methylated a-SiO2 slab modeling SiOCH, bearing 2.8 Si-CH3 groups and 1.4 OH groups per nm², MoCl5 adsorbed on a full inhibitor layer of (dimethylamino)trimethylsilane (bound by SiMe3(NMe2) + H* → SiC3H9* + C2H7N; 0.7 per nm²), 1.45 nm² supercell; transition-state theory on optB88-vdW//r2SCAN+rVV10 (remark: not checked against measurements; one patch of a glass that a learned potential made; the slab may have a lower form; with estimated vibrations); log10 of the rate constant of molecular desorption in s⁻¹ (250 °C): 10.8; log10 of the rate constant of molecular desorption in s⁻¹ (400 °C): 12.1; log10 of the rate constant of molecular desorption in s⁻¹ (550 °C): 12.9